Simulation summary

According to PBEsol, Sr2ScVO6 in #123 has an enthalpy of formation of -3.00 eV/atom.
At the r2SCAN+D3(BJ) level, B2NP in P3m1 shows an enthalpy of formation of -0.03 eV/atom.
At the PET-OMat-S (machine-learned potential) level, CuPt-ordered In2AsSb in R3m shows an enthalpy of formation of -0.15 eV/atom.
At the MACE-MPA-0+D3(BJ) (machine-learned potential) level, CaSrZr2O6 in #123 shows an enthalpy of formation of -3.36 eV/atom.
According to LDA, Rb3ZnCl5 in #140 (remark: doubtful: it includes the strain energy of another functional's geometry) has an enthalpy of formation of -2.03 eV/atom.
According to PBE, HfZrSi2O8 in #21 has an enthalpy of formation of -2.89 eV/atom.
At the SevenNet-0 (machine-learned potential) level, BaPbS2 in R-3m shows an enthalpy of formation of -1.34 eV/atom.
According to PBEsol, In2AsN in Cm has an enthalpy of formation of -0.02 eV/atom.
At the PBE level, HfGeSi2S8 in #156 shows an enthalpy of formation of -0.29 eV/atom.
According to MACE-MPA-0 (machine-learned potential), ordered Sn0.25Si0.25Ge0.5 in #25 has an enthalpy of formation of 0.07 eV/atom.
At the RPBE level, TaCoMo in #156 (remark: doubtful: it includes the strain energy of another functional's geometry) shows an enthalpy of formation of 0.16 eV/atom.
At the r2SCAN+rVV10 level, Bi2In4SeTe8 in #8 (remark: doubtful: it includes the strain energy of another functional's geometry) shows an enthalpy of formation of -0.35 eV/atom.